Simulation summary

Formula & Symmetry & Case & Method & Result \\
\hline
Cr3MnSe8 & R-3m & -1.5% biaxial strain in the (0001) plane & vdW-DF2 & density of electronic states g(E) within roughly 0.4 eV on either side of the Fermi level 0.517 states/eV per atom; electron spin polarization in an energy window around EF 65.17 %; largest atomic spin magnetic moment 2.929 μB \\
NbMoSe4 & Pmma & - & HSE06+D3(BJ) & density of electronic states g(E) within roughly 0.4 eV on either side of the Fermi level 0.380 states/eV per atom \\